First-principles data

crystal & space group & case & method & result \\
\hline
β-Si3N4 & P63/m & Cr on Si's site & r2SCAN meta-GGA & distance from the Cr atom to its nearest neighbour, N (charge 0) 1.80 Å; displacement of the Cr atom from the lattice site (charge 0) 0.07 Å; distance from the Cr atom to its nearest neighbour, N (charge -1) 1.89 Å; displacement of the Cr atom from the lattice site (charge -1) 0.12 Å; distance from the Cr atom to its nearest neighbour, N (charge -2) 1.94 Å; displacement of the Cr atom from the lattice site (charge -2) 0.05 Å \\
wurtzite indium nitride & #186 & Cr_{i} defect & r2SCAN meta-GGA & distance from the Cr atom to its nearest neighbour, N (charge +3) 1.90 Å \\